Calculated properties

Task: estimate the r2SCAN-L result for a phosphorus substitutional on tellurium (PTe) (site 1 of 3) in La2SbTe3 in P4/nmm (16.7% P-doped).
Answer: density of states within about 0.4 eV of the Fermi level 0.232 states/eV per atom

Q: What does MS-B86bl give for Pd substituting for Ir in PuIr3B2 in P6/mmm (1 in 18)?
A: The density of states within about 0.4 eV of the Fermi level is 1.041 states/eV per atom, the spin polarisation near the Fermi level is 72.94 %, the net spin moment of the cell is 29.8 μB and the largest spin moment on one atom is 5.102 μB.

Q: What does r²SCAN give for a neutral Sn interstitial in Nb4AgSnC2 in P-6m2 (32-atom cell)?
A: The density of states within about 0.4 eV of the Fermi level is 0.440 states/eV per atom.

Task: estimate the HSE06 result for HfCrAl4 in Pmma.
Answer: density of states within about 0.4 eV of the Fermi level 0.382 states/eV per atom, spin polarisation near the Fermi level -17.12 % and largest spin moment on one atom 2.796 μB

Q: What does r²SCAN give for a magnesium substitutional on titanium (MgTi) in Ti2GaC MAX phase in P63/mmc (1 out of 16)?
A: The density of states within about 0.4 eV of the Fermi level is 0.391 states/eV per atom.

Task: estimate the GGA-PBEsol result for Al substituting for Fe in V3Fe in Pm-3n (1 in 8).
Answer: density of states within about 0.4 eV of the Fermi level 0.890 states/eV per atom

Task: estimate the SOGGA result for the Hf-Ir-Cu compound HfIrCu4 in F-43m.
Answer: density of states within about 0.4 eV of the Fermi level 0.606 states/eV per atom

Q: What does r2SCAN+SOC give for an indium substitutional on niobium (InNb) in Nb-Pd compound NbPd2 in Immm (1 out of 9)?
A: The density of states within about 0.4 eV of the Fermi level is 0.634 states/eV per atom.

Task: estimate the r2SCAN+D3(BJ)-ATM result for Ag substituting for Cu in Rh4CuZnGa2 in P4/mmm (1 in 4) (remark: doubtful: the average over energy may be far from the value at the Fermi level itself, and can even change the other way).
Answer: density of states within about 0.4 eV of the Fermi level 0.585 states/eV per atom

Q: What does GGA-PBEsol give for a neutral palladium-on-platinum antisite defect (PdPt) in Pt-Pd compound Pt2Pd7 in P-62m (27 atoms per supercell)?
A: The density of states within about 0.4 eV of the Fermi level is 1.732 states/eV per atom.

Q: What does HSE06 give for Ir2Co3NiAl2 in Pmmm?
A: The density of states within about 0.4 eV of the Fermi level is 0.268 states/eV per atom, the spin polarisation near the Fermi level is -25.49 % and the largest spin moment on one atom is 2.052 μB.

Task: estimate the MS-B86bl result for the Sc-Ir compound Sc5Ir3 in P-1.
Answer: density of states within about 0.4 eV of the Fermi level 0.687 states/eV per atom

Q: What does rVV10 give for Er substituting for Zr in ZrTiSe4 in P2/m (1 in 4)?
A: The density of states within about 0.4 eV of the Fermi level is 0.344 states/eV per atom, the spin polarisation near the Fermi level is -25.46 %, the net spin moment of the cell is 2.814 μB and the largest spin moment on one atom is 2.757 μB.

Q: What does r2SCAN+D3(BJ) give for a bismuth substitutional on tin (BiSn) (site 1 of 2) in Y-Ru-Sn compound YRu4Sn6 in I-42m (1 out of 18)?
A: The density of states within about 0.4 eV of the Fermi level is 0.489 states/eV per atom.

Task: estimate the rVV10 result for a neutral sulfur-on-molybdenum antisite defect (SMo) (next to 6 S) in Mo3Re2S7Te3 in Cm (30 atoms per supercell).
Answer: density of states within about 0.4 eV of the Fermi level 0.328 states/eV per atom

Q: What does optB88-vdW give for the niobium tin sulfide NbSn3S8 in C2/m?
A: The density of states within about 0.4 eV of the Fermi level is 0.252 states/eV per atom.

Task: estimate the BEEF-vdW result for a bismuth substitutional on tin (BiSn) (site 2 of 2) in Mg-Sn compound MgSn3 in I4/mmm (1 out of 24).
Answer: density of states within about 0.4 eV of the Fermi level 0.502 states/eV per atom

Q: What does r²SCAN give for neutral helium at an interstitial site (He_i) in Hf-In compound Hf5In in P4/mmm (24 atoms per supercell)?
A: The density of states within about 0.4 eV of the Fermi level is 0.917 states/eV per atom.

Q: What does r²SCAN give for neutral interstitial oxygen (O_i) in MnSnSb2O8 in Cmmm (24 atoms per supercell) (remark: not the ground state)?
A: The density of states within about 0.4 eV of the Fermi level is 0.131 states/eV per atom, the spin polarisation near the Fermi level is 87.28 %, the net spin moment of the cell is 9.825 μB and the largest spin moment on one atom is 4.200 μB.

Q: What does LDA give for Ir4CuGa3 in Fmmm?
A: The density of states within about 0.4 eV of the Fermi level is 0.387 states/eV per atom.

Task: estimate the r2SCAN-L result for the cobalt nickel silicide Co3NiSi8 in P4/mmm.
Answer: density of states within about 0.4 eV of the Fermi level 0.279 states/eV per atom

Task: estimate the r²SCAN result for a magnesium substitutional on calcium (MgCa) (next to 8 Au, 4 Bi and 2 Ca) in Ca-Au-Bi compound Ca2Au3Bi in P6/mmm (25% Mg-doped) (remark: doubtful).
Answer: density of states within about 0.4 eV of the Fermi level 0.298 states/eV per atom

Q: What does HISS give for NbIr2Rh in P4/mmm?
A: The density of states within about 0.4 eV of the Fermi level is 0.261 states/eV per atom.

Q: What does HSE06 give for HfAuIn in Cmcm?
A: The density of states within about 0.4 eV of the Fermi level is 0.298 states/eV per atom.

Task: estimate the HSE06 result for a ruthenium substitutional on cobalt (RuCo) (site 1 of 3) in hafnium cobalt boride Hf2Co5B4 in Fmmm (1 out of 15).
Answer: density of states within about 0.4 eV of the Fermi level 0.232 states/eV per atom

Q: What does HSE06 give for the calcium iridium boride Ca2IrB in R3m?
A: The density of states within about 0.4 eV of the Fermi level is 0.490 states/eV per atom.

Task: estimate the OFR2 result for the barium iridium tin silicide Ba2Ir2SnSi in P4mm.
Answer: density of states within about 0.4 eV of the Fermi level 0.578 states/eV per atom

Task: estimate the r²SCAN result for the W-Ni compound WNi4 in I4/m.
Answer: density of states within about 0.4 eV of the Fermi level 0.959 states/eV per atom

Task: estimate the LDA result for the Nb-V-Pt compound Nb14VPt in P4/mmm.
Answer: density of states within about 0.4 eV of the Fermi level 1.085 states/eV per atom

Q: What does GGA-PBEsol give for the Sr-Au-Zn-Ga compound SrAuZn2Ga in Fmm2?
A: The density of states within about 0.4 eV of the Fermi level is 0.462 states/eV per atom.

Q: What does r²SCAN give for an aluminum substitutional on silicon (AlSi) (9-fold site) in palladium nickel silicide PdNi2Si4 in R-3m (1 out of 16)?
A: The density of states within about 0.4 eV of the Fermi level is 0.265 states/eV per atom.

Q: What does GGA-PBEsol give for the Ag-In-Au compound Ag12In3Au in Fmm2?
A: The density of states within about 0.4 eV of the Fermi level is 0.285 states/eV per atom and the energy of mixing from Ag3In and Ag3Au in the Pmmn structure is -2.358 meV/atom.